Formula, Symmetry, Theory, Atomic volume [Å³/atom]
tetragonal Au₂InZr₃, "P4/mmm, #123", DFT (r2SCAN), 20.3
monoclinic Au₃In₂Sn, "P2₁/m, #11", DFT (PBEsol), 21.4
Cu6InSn, P-6m2, DFT (PBEsol), 13.7
Mg2GeSe4, I-42m, DFT (PBEsol), 27.1
hexagonal Cr₃Nb₄, "P6/mmm, #191", DFT (PBEsol), 15.1
Fe4CoAl, P4/mmm, DFT (r2SCAN), 11.9
cubic AlCo₄Ir, "F-43m, #216", SevenNet-0 (machine-learned potential), 12.0
triclinic AsBa₃Ir₃NiRu₂Sb₅, "P1, #1", PET-OMat-S (machine-learned potential), 24.7